Li4Ti2O5 in Cmmm | r²SCAN+DMFT at 600 K with no U on the anions, paramagnetic | lowest plasmon energy (DMFT, best-conducting or mean polarization): 2.26 eV
MnGa2O4 in Fd-3m | r²SCAN | ΔHf: -2.07 eV/atom
IrPtB (iridium platinum boride) in Fdd2 | r²SCAN | density: 17.62 g/cm3 | energy above the convex hull of competing phases: 40 meV/atom | cohesive energy of the solid: 6.58 eV/atom | electronic density of states at the Fermi level N(EF): 0.414 per eV per atom
Cu6MoO8 (copper molybdenum oxide) in Pm-3, (1 1 1) surface plane | r²SCAN | ionisation energy: 5.22 eV
Nb4SnC2 (niobium tin carbide) in Cmcm | isotropic Eliashberg theory in r²SCAN | Tc obtained from the isotropic Eliashberg equations with the r²SCAN functional: 7.1 K
Fe3B (iron boride) in Cmcm | GGA-PBEsol | average transport spin polarization P (phonon scattering only): 44 % | max. current spin polarization P_max over all directions (e–ph scattering only): 53 % | magnitude of the mean phonon-limited current spin polarization: 44 % | ρph(300 K) along the most conductive axis: 42.02 micro-ohm cm
ordered Hg0.4Cd0.4Zn0.2Te in I-4m2, (1 1 8) surface plane | r²SCAN+rVV10 | surface formation energy: 0.37 J/m2
Ag2W2O7 (silver tungsten oxide) in P-1 | r²SCAN | κL along a at 300 K (BTE, r2SCAN): 1.32 W/mK | κL along b at 300 K (r2SCAN, phonon BTE): 1.07 W/mK | κL,c(300 K) from DFT (r2SCAN) + phonon BTE: 1.18 W/mK | phonon mean-free-path at a normalised accumulated thermal conductivity of 0.5 at 300 K (Peierls–Boltzmann equation, r²SCAN): 5.7 nm | average LTC at 300 K excluding isotope scattering, from r2SCAN Boltzmann transport calculations: 1.15 W/mK | four-phonon contribution to the total scattering rate of heat-carrying phonons at 300 K (BTE, r2SCAN): 19.8 %
CaSc2Te4 (calcium scandium telluride) in P2/m | r²SCAN | atomic volume: 31.8 Å^3/atom
Ti-In compound Ti2In in P-3m1 | r²SCAN | maximum local moment m_max: 1.36 μB | magnetization: 0.17 T | magnitude of the spin polarization at the Fermi level: 12 % | magnetic energy difference ΔE = E_other − EFM (lowest-energy other order): -108 meV per magnetic atom
AuCu3-type ScIn3 in Pm-3m | linear response in r²SCAN | λep (r2SCAN): 0.53
Zn4Ta2O9 in P-3c1 | Boltzmann equation in r²SCAN | Wigner coherence term as a fraction of the total lattice thermal conductivity at 300 K (r2SCAN, Boltzmann transport): 22.51 % | max-to-min anisotropy ratio of the phonon thermal conductivity at 300 K from r²SCAN BTE calculations: 1.06 | lowest directional κL at 300 K (r2SCAN, phonon BTE): 2.91 W/mK | mean phonon Γ/ω at 300 K (r2SCAN BTE): 4.46 % | Tr(κL)/3 (r2SCAN, T = 300 K): 2.97 W/mK
C-type AlP3O9 in Cc | r²SCAN | hydrostatic piezoelectric coefficient dh: 0.21 pC/N | max. piezoelectric shear coefficient d_shear: 0.4 pC/N | max. thickness-shear k²: 0.0 %
Cs2GeSe3 in C2/m | r²SCAN+rVV10 | atomic volume: 37.0 Å^3/atom
MnGaSbO5 in Pbam, (0 1 1) surface plane | r²SCAN+U | surface formation energy: 0.56 J/m2
Sr2La2Cr3MoO12 in C2/m | HSE | calculated Eg^dir: 1.47 eV